## amorphous InGaZnO4 (cooled at 3 K/ps), Zn atom (bonded to 4 O; 3.88 Å from the defect) at an O vacancy holding one H (charge +1; as H on metal; the missing O was bonded to 1 Ga and 3 Zn; nearest metals Ga at 1.8 Å, Zn at 1.9 Å, Zn at 2.9 Å, Zn at 3.1 Å and Ga at 3.3 Å)
LAK on r2SCAN geometries results
remark: such values missed their lab check; a learned potential made the glass; includes a lasting rearrangement of the glass
electric quadrupole interaction constant C_Q(⁶⁷Zn): 19.8 MHz